With r²SCAN ΔSCF on r²SCAN+rVV10 geometries, we obtain for a surface N atom (bonded to 2 H, O and Hf; donating an H bond to O; 0.1 Å above the adsorbate-free surface's top heavy atom) beside reacted XeF2 (split into Xe (with no bond to the surface) and 2 × F (on Hf)) on aminated (001) surface of monoclinic HfO2 with 3.8 bridging NH2 and 3.8 bridging OH groups per nm² (surface coverage 0.95 nm⁻²) (remark: its lab check passed, but had no case like this; the surface is metastable, as it has a lower form; other products may be lower; less sure, as electrons probably drifted into a level that the hole pulls down) a N 1s binding energy (referenced to the vacuum level of the adsorbate-free surface, calibrated to one measured line) of 406.17 eV.
Calculations on an N atom (in C8H25HfN4; bonded to 2 C and Hf; one of 3 alike) of reacted Hf(NMe2)4 (turned into C8H25HfN4 (with H from the slab, on O)) on dimer-reconstructed Si0.5Ge0.5(100) bearing OH on Si and H on Ge in all dimers, in an alternating left-right pattern along the row (surface coverage 0.82 nm⁻²) with r²SCAN ΔSCF on r²SCAN+rVV10 geometries (remark: its lab check passed, but had no case like this; one random arrangement of the alloy; other products may be lower) yield a N 1s binding energy (referenced to the vacuum level of the adsorbate-free surface, calibrated to one measured line) of 402.10 eV.
With r²SCAN ΔSCF on r²SCAN+rVV10 geometries, we obtain for a surface N atom (bonded to 3 H and Si; donating an H bond to Br, donating an H bond to N; 0.1 Å below the adsorbate-free surface's top heavy atom) beside reacted HBr (split into Br (with no bond to the surface) and H (on N)) on α-cristobalite SiO2(101) with a surface NH2 density of 4.9 nm⁻² (surface coverage 0.61 nm⁻²) (remark: its lab check passed, but had no case like this; one of several forms of this termination; the surface is metastable, as it has a lower form; other products may be lower) a N 1s binding energy (referenced to the vacuum level of the adsorbate-free surface, calibrated to one measured line) of 404.90 eV.
With PBEsol ΔSCF on r²SCAN+rVV10 geometries, we obtain for an N atom (bonded to 2 H and N, and to Zr of the surface) of intact adsorbed N2H4 on (-111)-oriented monoclinic ZrO2 after surface hydroxylation (4.5 × 10¹⁴ OH/cm² in bridging sites) (surface coverage 0.75 nm⁻²) (remark: its lab check passed, but had no case like this) a N 1s binding energy (referenced to the vacuum level of the adsorbate-free surface, calibrated to one measured line) of 405.48 eV.
With PBEsol ΔSCF on r²SCAN+rVV10 geometries, we obtain for an N atom (bonded to 2 C and Ti, and to Cu of the surface; one of 2 alike) of intact adsorbed Ti(NMe2)4 on pristine copper (111) substrate (surface coverage 0.67 nm⁻²) (remark: its lab check passed, but had no case like this) an EB(N 1s) (EF = 0, calibrated to one experimental line) of 398.53 eV.
Calculations on a surface N atom (bonded to H and Si, and to Si of the adsorbate; donating an H bond to N; level with the adsorbate-free surface's top heavy atom) beside the adsorbed product of the step N-SiH2Cl* + N2H4 → N-SiH2(NHNH2)* + HCl (earlier: SiH2Cl2 binds at N-H and loses Cl as HCl) on β-Si3N4 (0001) facet functionalized with NH2 at 6.0/nm² and NH at 6.0/nm² (surface coverage 0.67 nm⁻²) with PBEsol ΔSCF on r²SCAN+rVV10 geometries (remark: its lab check passed, but had no case like this; the product may have lower forms) yield a N 1s binding energy (referenced to the vacuum level of the adsorbate-free surface, calibrated to one measured line) of 401.56 eV and a binding energy offset of the nitrogen 1s photoemission peak from the substrate's own peak of 1.01 eV.
Calculations on an N atom (in C11H24N3Zr; bonded to 2 C and Zr; accepting an H bond from O; one of 2 alike) of reacted ZrCp(NMe2)3 (turned into C11H24N3Zr (with H from the slab, on O)) on amorphous Al2O3 with 7.2 OH per nm² (coverage 0.45 per nm²) with PBEsol ΔSCF on r²SCAN+rVV10 geometries (remark: its lab check passed, but had no case like this; one small patch, and a learned potential made the glass; the surface is metastable, as it has a lower form; other products may be lower) yield a N 1s binding energy (referenced to the vacuum level of the adsorbate-free surface, calibrated to one measured line) of 403.10 eV.
Calculations on an N atom (bonded to N and O) of intact adsorbed N2O on bare anatase TiO2(101) (coverage 0.86 per nm²) with PBEsol ΔSCF on r²SCAN+rVV10 geometries (remark: less sure, as electrons probably drifted into a level that the hole pulls down) yield a N 1s binding energy (referenced to the vacuum level of the adsorbate-free surface, calibrated to one measured line) of 410.96 eV.